With r²SCAN, we obtain for orthorhombic Sc2Se3 (scandium selenide) in Fddd, orthorhombic a hole effective mass mh* harmonically averaged over directions of 0.352 mₑ.
With r2SCAN+D3(BJ), we obtain for monoclinic C6H6Se4 in P21, monoclinic (at 1 GPa) a hole effective mass mh* harmonically averaged over directions of 1.615 mₑ.